Computed values

| crystal | symmetry | method | mean Bader basin volume (Sr) [Å³] | mean Bader basin volume (Hf) [Å³] | mean Bader basin volume (N) [Å³] |
|---|---|---|---|---|---|
| SrHf3N4 | P63/mmc | r2SCAN | 15.8 | 11.1 | 13.3 |